the reaction Ni(CH2CHCH2)(Cp)* → Ni(Cp)* + CH2CHCH2* on Ni/Si-terminated NiSi(111) was studied in rev-vdW-DF2, where its nickel-carbon distance in the activated complex (bond being broken) equals 2.86 Å, its transition-state imaginary-mode wavenumber with immobile slab atoms, sign dropped equals 91 cm^-1, its net charge on the adsorbate at the saddle point (Bader partitioning) equals -0.64 e and its ZPE difference between transition state and initial state equals -0.04 eV.
the reaction Ni(CO)3* → Ni(CO)2* + CO* on Al/Ni-terminated NiAl(110) precovered with 5.3 Al(CH3) per nm² (0.94 nm² cell) was studied in rev-vdW-DF2 (remark: the barrier may be too low, as DFT didn't follow the whole path), where its nickel-carbon distance in the activated complex (bond being broken) equals 2.73 Å, its transition-state imaginary-mode wavenumber with immobile slab atoms, sign dropped equals 136 cm^-1, its net charge on the adsorbate at the saddle point (Bader partitioning) equals -1.42 e and its ZPE difference between transition state and initial state equals -0.03 eV.
Within rev-vdW-DF2, the reaction Ni(CH2CHCH2)(Cp)* → Ni(Cp)* + CH2CHCH2* on Ni-terminated δ-Ni2Si(100) (axes b < a < c) (remark: the saddle is mainly another motion than the bond's breaking) is found to have a nickel-carbon distance in the activated complex (bond being broken) of 2.07 Å, a transition-state imaginary-mode wavenumber with immobile slab atoms, sign dropped of 60 cm^-1, a net charge on the adsorbate at the saddle point (Bader partitioning) of -0.52 e and a ZPE difference between transition state and initial state of 0.00 eV.